With r2SCAN meta-GGA, we obtain for Ag2RhV2Se6 [P-1] a minimum V–Se interatomic distance of 2.38 Å, a minimum Ag–Se interatomic distance of 2.48 Å and a minimum Rh–Se interatomic distance of 2.48 Å. Calculations on SrBiTeO6 [P-31c] with r2SCAN meta-GGA yield a minimum Te–O interatomic distance of 1.94 Å, a minimum Bi–O interatomic distance of 2.24 Å and a minimum Sr–O interatomic distance of 2.56 Å. Calculations on CsTlNpF6 [P312] with r2SCAN meta-GGA yield a minimum Np–F interatomic distance of 2.17 Å, a minimum Tl–F interatomic distance of 2.78 Å and a minimum Cs–F interatomic distance of 3.03 Å. With r2SCAN+rVV10, we obtain for NpNCl [R-3m] a minimum Np–N interatomic distance of 2.27 Å and a minimum Np–Cl interatomic distance of 2.86 Å. Calculations on La6SiN4 [Cmcm] with r2SCAN meta-GGA yield a minimum La–N interatomic distance of 2.51 Å and a minimum La–Si interatomic distance of 3.03 Å. With r2SCAN meta-GGA, we obtain for Ca8N5 [F-43m] a minimum Ca–N interatomic distance of 2.37 Å. Calculations on VWO4 [Cmcm] with r2SCAN+U yield a minimum W–O interatomic distance of 1.87 Å and a minimum V–O interatomic distance of 1.98 Å. With r2SCAN meta-GGA, we obtain for SrNiN [P4/mmm] a minimum Ni–N interatomic distance of 1.76 Å and a minimum Sr–N interatomic distance of 2.70 Å. Calculations on FeRuAl2 [I4/mmm] with r2SCAN meta-GGA yield a minimum Fe–Al interatomic distance of 2.58 Å and a minimum Ru–Al interatomic distance of 2.58 Å. With r2SCAN meta-GGA, we obtain for YFeCoGe2 [I-4m2] a minimum Co–Ge interatomic distance of 2.38 Å, a minimum Fe–Ge interatomic distance of 2.38 Å and a minimum Y–Ge interatomic distance of 3.09 Å. With r2SCAN+rVV10, we obtain for Ag2NpBr6 [P-31m] a minimum Np–Br interatomic distance of 2.78 Å and a minimum Ag–Br interatomic distance of 2.86 Å. Calculations on KCo(SeO4)2 [P-3] with r2SCAN+U yield a minimum Se–O interatomic distance of 1.62 Å, a minimum Co–O interatomic distance of 1.91 Å and a minimum K–O interatomic distance of 2.92 Å. With r2SCAN meta-GGA, we obtain for LaZnGe [I41md] a minimum Zn–Ge interatomic distance of 2.47 Å and a minimum La–Ge interatomic distance of 3.29 Å. Calculations on DyVO3 [P2_1/c] with r2SCAN+U yield a minimum V–O interatomic distance of 1.98 Å and a minimum Dy–O interatomic distance of 2.25 Å. With r2SCAN+rVV10, we obtain for La3PN [P2_1/m] a minimum La–N interatomic distance of 2.31 Å and a minimum La–P interatomic distance of 2.92 Å. With r2SCAN meta-GGA, we obtain for Sr3AlGe2 [Pnma] a minimum Al–Ge interatomic distance of 2.58 Å, a minimum Sr–Al interatomic distance of 3.18 Å and a minimum Sr–Ge interatomic distance of 3.21 Å.